Simulation summary

According to DFT-PBE, Ce3Sn (space group Pm-3m) (remark: without LO-TO splitting) has an ω<sub>max</sub>(Γ) of 126 cm^-1.
According to WC, Ti<sub>3</sub>AlN (space group Pm-3m) (+1.5% biaxial strain in the (001) plane, other dimensions held) has a calculated band gap of 0.00 eV.